Compound, Space group, System, Method, Remark, Result
amorphous InGaZnO_x (In/Ga/Zn molar ratio 2/1/1), -, "O atom (bonded to 3 In and 1 Ga; 3.55 Å from the defect) at interstitial H (charge +1; as a hydroxyl; nearest metals Ga at 2.3 Å, In at 2.6 Å, In at 2.8 Å, Ga at 3.1 Å and In at 3.2 Å)", HSE06 on r²SCAN geometries, such values missed their lab check; a learned potential made the glass; includes a lasting rearrangement of the glass, electric quadrupole coupling constant C_Q of the O-17 nucleus 2.62 MHz
amorphous indium-gallium oxide (3:1 In:Ga), -, "In atom (bonded to 5 O; 3.37 Å from the defect) at interstitial H (charge +1; as a hydroxyl; nearest metals In at 2.6 Å, In at 2.6 Å, In at 2.6 Å, In at 2.8 Å and In at 3.2 Å)", LAK on r²SCAN geometries, "such values missed their lab check, which had only other elements; a learned potential made the glass; includes a lasting rearrangement of the glass", C_Q (e²qQ/h) of ¹¹⁵In 194 MHz
O(ads) on Ru(0001) predosed with Cl to 5.9 atoms per nm², -, 1.02 nm² cell, RPBE//rev-vdW-DF2, the same calculation in rev-vdW-DF2 missed its lab check on clean surfaces, "formation energy (reference species: H2O(g), H2(g)) 0.30 eV; shift in adsorption energy vs. the clean surface (positive if weaker) 0.48 eV"
MoC, P-6m2, In substituting for C, r2SCAN, -, In Bader charge 0.06 e; magnetic moment on the In atom 0 Bohr magnetons; relaxation volume 18.1 Å³; shortest indium-molybdenum distance 2.42 Å; shortest indium-carbon distance 2.82 Å
"OH-containing amorphous SiO2 (OH/Si molar ratio 1/6, cell composition Si36O75H6)", -, "reaction Si-OH + CH3OH → Si-OCH3 + H2O of one molecule with one Si-OH bond, at one 1.61 Å bond picked for a low transition state, with the attacked Si bonded to 4 O, and the leaving O to 1 H and 1 Si at an angle of 120° to the bond", PBE0-D3(BJ) on r²SCAN+rVV10 geometries, the glass is a bond-switching model, "calculated Γ-point band gap of the cell before the molecule is introduced 8.18 eV; calculated Eg (supercell, Γ, pre-reaction complex) 7.23 eV; calculated gamma-point energy gap of the simulation cell at the TS geometry 7.99 eV; calculated zone-centre energy gap of the cell at the product geometry 7.41 eV"
amorphous indium-gallium oxide (1:2 In:Ga), -, "Ga atom (bonded to 5 O; 3.25 Å from the defect) at an O vacancy holding two H (charge 0; as two H on metals; the missing O was bonded to 3 Ga; nearest metals Ga at 1.9 Å, Ga at 2.3 Å, Ga at 2.7 Å, Ga at 3.0 Å and Ga at 3.3 Å)", r2SCAN, such values missed their lab check; a learned potential made the glass; includes a lasting rearrangement of the glass, nuclear quadrupole coupling constant C_Q of ⁷¹Ga 11.3 MHz; electric-field-gradient (EFG) asymmetry η 0.48
diamond cubic Si, Fd-3m, "S on Si's site next to Se on Si's site, charge +1, spin 1/2, about C3v symmetry, nucleus: Se with 3 Si at 2.41 Å, part of the defect, 4.19 Å from the atom with the most spin", PBEsol on HSE06 geometries, probably depends on the cell's size; sensitive to the k-mesh, integrated spin magnetization in the atom's Voronoi volume 0.020 electrons
"H(ads) on CoSi2(111) (Si termination, CH3 precoverage 5.4 nm⁻²)", -, 1.12 nm² cell, optB88-vdW//rev-vdW-DF2, the same calculation in rev-vdW-DF2 missed its lab check on clean surfaces; the surface itself rearranges, E_form (ref. H2(g)) -0.52 eV; shift in adsorption energy vs. the clean surface (positive if weaker) -0.21 eV